First-principles data

Compound; System; Method; Remark; Hill-averaged bulk modulus [GPa]; Polycrystalline shear modulus in the Hill approximation [GPa]
tetragonal (P42/nmc) HfO2 with Sr on 3.12% of the cation sites and W on 3.12% of the cation sites; stress-free, one quasi-random Hf30SrWO64 cell; r2SCAN+rVV10; "not checked against measurements; the tetragonal cell is distorted, and is tetragonal only on average"; 186; 64
polar orthorhombic (Pca21) Hf0.5Zr0.5O2 with Al on 6.25% of the cation sites and Cl on 3.12% of the anion sites; unstressed, disorder represented by a single Hf15Zr15Al2O62Cl2 quasirandom cell; r2SCAN+rVV10; "not checked against measurements; uncertain, as one strain is very soft"; 183; 98
polar o-Hf0.75Zr0.25O2 with 12.5% of the cations replaced by Gd and 3.12% of the O sites left vacant as compensation; unstressed, disorder represented by a single Hf21Zr7Gd4O62 quasirandom cell; DFT-HSE06; not checked against measurements; 199; 91
ZrO2:(Y,V) in the polar Pca2₁ phase, on 6.25% and 6.25% of cation sites respectively; unstressed, disorder represented by a single Zr28Y2V2O64 quasirandom cell; DFT-PBEsol; "not checked against measurements; uncertain, as one strain is very soft"; 182; 79
polar o-Hf0.25Zr0.75O2 with 12.5% of the cations replaced by Sc and 3.12% of the O sites left vacant as compensation; unstressed, disorder represented by a single Zr21Hf7Sc4O62 quasirandom cell; DFT-HSE06; "not checked against measurements; the polar phase is strongly distorted"; 196; 86
polar orthorhombic (Pca21) Hf0.5Zr0.5O2 with Sc on 3.12% of the cation sites and H on 1.56% of the anion sites; stress-free, one quasi-random Zr16Hf15ScO63H cell; DFT-HSE06; not checked against measurements; 213; 112
ZrO2:(Si,Ce) in the polar Pca2₁ phase, on 3.12% and 3.12% of cation sites respectively; unstressed, disorder represented by a single Zr30SiCeO64 quasirandom cell; DFT (LDA); "not checked against measurements; uncertain, as one strain is very soft"; 216; 100
polar orthorhombic (Pca21) Hf0.5Zr0.5O2 with Ga on 3.12% of the cation sites and P on 3.12% of the cation sites; stress-free, one quasi-random Hf15Zr15GaPO64 cell; DFT (LDA); not checked against measurements; 211; 99
m-phase HfO2 (P21/c) containing yttrium at 9.38% and vanadium at 9.38% of all cations; unstressed, disorder represented by a single Hf26Y3V3O64 quasirandom cell; r2SCAN+rVV10; not checked against measurements; 189; 84
tetragonal (P42/nmc) Hf0.5Zr0.5O2 with K on 6.25% of the cation sites and compensating vacancies on 4.69% of the O sites; stress-free, one quasi-random Hf15Zr15K2O61 cell; r2SCAN+rVV10; "not checked against measurements; the tetragonal cell is distorted, and is tetragonal only on average"; 198; 73
tetragonal (P42/nmc) Hf0.5Zr0.5O2 with Ta on 12.5% of the cation sites and N on 6.25% of the anion sites; stress-free, one quasi-random Hf14Zr14Ta4O60N4 cell; r2SCAN+rVV10; "not checked against measurements; the tetragonal cell is distorted, and is tetragonal only on average; the atoms moved further after the cell was relaxed, which leaves some stress"; 191; 57
polar o-Hf0.5Zr0.5O2 with 6.25% of the cations replaced by Tb and 1.56% of the O sites left vacant as compensation; unstressed, disorder represented by a single Hf15Zr15Tb2O63 quasirandom cell; DFT-PBEsol; not checked against measurements; 207; 99
vacancy-compensated Y-doped Pca2₁ HfO2 (Y on 6.25% of cation sites, vacancies on 1.56% of O sites) with the dopants filling adjacent cation planes normal to b in turn; Hf30Y2O63 supercell, zero stress; DFT (LDA); not checked against measurements; 226; 111
HfO2, tetragonal, S.G. P42/nmc, cation sites 12.5% Sc and 6.25% W; unstressed, disorder represented by a single Hf26Sc4W2O64 quasirandom cell; r2SCAN+rVV10; "not checked against measurements; the tetragonal cell is distorted, and is tetragonal only on average; the atoms moved further after the cell was relaxed, which leaves some stress"; 217; 71
HfO2:(Al,W) in the polar Pca2₁ phase, on 6.25% and 3.12% of cation sites respectively; unstressed, disorder represented by a single Hf29Al2WO64 quasirandom cell; DFT-HSE06; "not checked against measurements; uncertain, as one strain is very soft"; 162; 89
polar orthorhombic (Pca21) ZrO2 with Pr on 12.5% of the cation sites and compensating vacancies on 3.12% of the O sites; stress-free, one quasi-random Zr28Pr4O62 cell; r2SCAN+rVV10; "not checked against measurements; the polar phase is strongly distorted"; 197; 85
polar orthorhombic (Pca21) HfO2 with Mg on 3.12% of the cation sites, compensating vacancies on 1.56% of the O sites and uncompensated vacancies on 1.56% of the O sites; stress-free, one quasi-random Hf31MgO62 cell; DFT-HSE06; not checked against measurements; 210; 109
HfO2:(Y,P) in the polar Pca2₁ phase, on 3.12% and 3.12% of cation sites respectively; unstressed, disorder represented by a single Hf30YPO64 quasirandom cell; DFT-HSE06; not checked against measurements; 198; 102
m-phase Hf0.5Zr0.5O2 (P21/c) containing zinc at 3.12% and tungsten at 3.12% of all cations; unstressed, disorder represented by a single Hf15Zr15ZnWO64 quasirandom cell; r2SCAN+rVV10; not checked against measurements; 172; 94
Hf0.5Zr0.5O2:(Y,Mo) in the polar Pca2₁ phase, on 12.5% and 6.25% of cation sites respectively; unstressed, disorder represented by a single Hf13Zr13Y4Mo2O64 quasirandom cell; DFT-HSE06; not checked against measurements; 162; 89
polar o-Hf0.75Zr0.25O2 with 3.12% of the cations replaced by Ti; unstressed, disorder represented by a single Hf23Zr8TiO64 quasirandom cell; DFT-HSE06; not checked against measurements; 198; 112
m-phase ZrO2 (P21/c) containing magnesium at 6.25% and tantalum at 12.5% of all cations; unstressed, disorder represented by a single Zr26Ta4Mg2O64 quasirandom cell; r2SCAN+rVV10; not checked against measurements; 169; 91
HfO2:(Ca,Ta) in the polar Pca2₁ phase, on 3.12% and 6.25% of cation sites respectively; unstressed, disorder represented by a single Hf29Ta2CaO64 quasirandom cell; DFT-r2SCAN; not checked against measurements; 215; 115
ZrO2 in the polar orthorhombic Pca2_1 structure with N substituted on 3.12% and Cl on 3.12% of the anion sites; Zr32O60N2Cl2 supercell, zero stress; DFT (LDA); not checked against measurements; 215; 104
HfO2:(Ca,W) in the polar Pca2₁ phase, on 6.25% and 6.25% of cation sites respectively; unstressed, disorder represented by a single Hf28Ca2W2O64 quasirandom cell; DFT-r2SCAN; not checked against measurements; 197; 107
ZrO2:(Ge,Sn) in the polar Pca2₁ phase, on 6.25% and 6.25% of cation sites respectively; unstressed, disorder represented by a single Zr28Ge2Sn2O64 quasirandom cell; DFT-HSE06; "not checked against measurements; the polar phase is strongly distorted; uncertain, as one strain is very soft"; 105; 46